Formula & System & Method & Remark & Result \\
\hline
amorphous Si₃N₄ surface with 4.3 NH₂ nm⁻² and 4.3 NH nm⁻² & Mo(CO)6 adsorbed on a full inhibitor layer of hexafluoroacetylacetone (enol) (bound by Hhfac + NH2* → C5HO2F6* + NH3; 1.7 per nm²), less one molecule per cell,, surface cell area 1.16 nm² & transition-state theory on r²SCAN+rVV10 & not checked against measurements; one patch of a glass that a learned potential made; the slab has a lower form; with estimated vibrations & Arrhenius activation energy of molecular desorption at 250 °C 0.61 eV; log10(ν_des / s⁻¹) for desorption of the intact molecule at 250 °C 16.4; log10 of the rate coefficient for molecular desorption in s⁻¹ at 150 °C 9.1; log10 of the rate coefficient for molecular desorption in s⁻¹ at 250 °C 10.5; log10 of the rate coefficient for molecular desorption in s⁻¹ at 350 °C 11.5 \\
bare Si₀.₅Ge₀.₅(100) slab whose surface dimers are buckled with p(2×2) periodicity & SiH3Cl adsorbed, surface cell area 1.22 nm² & transition-state theory on optB88-vdW//r²SCAN+rVV10 & not checked against measurements; one random arrangement of the alloy & Arrhenius activation energy of molecular desorption at 250 °C 0.38 eV; log10 of the rate coefficient for molecular desorption in s⁻¹ at 150 °C 10.6; log10 of the rate coefficient for molecular desorption in s⁻¹ at 250 °C 11.5; log10 of the rate coefficient for molecular desorption in s⁻¹ at 350 °C 12.1; log10 of the rate coefficient for molecular desorption in s⁻¹ at 450 °C 12.5 \\
bare Ru(0001) & WF6 adsorbed, 1.01 nm² cell & transition-state theory on optB88-vdW//r²SCAN+rVV10 & not checked against measurements & Arrhenius activation energy of molecular desorption at 250 °C 0.65 eV; log10 of the rate coefficient for molecular desorption in s⁻¹ at 150 °C 9.2; log10 of the rate coefficient for molecular desorption in s⁻¹ at 250 °C 10.7; log10 of the rate coefficient for molecular desorption in s⁻¹ at 350 °C 11.7; log10 of the rate coefficient for molecular desorption in s⁻¹ at 450 °C 12.4 \\
dried a-SiO₂ with strained, exposed Si sites and 1.4 free OH/nm² & (tert-butyl)phosphine adsorbed, surface cell area 1.45 nm² & transition-state theory on HSE06-D3(BJ)//r²SCAN+rVV10 & not checked against measurements; one patch of a glass that a learned potential made; the slab has a lower form & Arrhenius activation energy of molecular desorption at 250 °C 1.23 eV; log10 of the rate coefficient for molecular desorption in s⁻¹ at 150 °C 2.7; log10 of the rate coefficient for molecular desorption in s⁻¹ at 250 °C 5.5; log10 of the rate coefficient for molecular desorption in s⁻¹ at 350 °C 7.4; log10 of the rate coefficient for molecular desorption in s⁻¹ at 450 °C 8.8 \\